Calculated properties

formula & space group & theory & shear modulus [GPa] & Young's modulus [GPa] \\
\hline
cubic manganese(IV) oxide (MnO$_2$) & Fd-3m & r²SCAN+U & 76 & 185 \\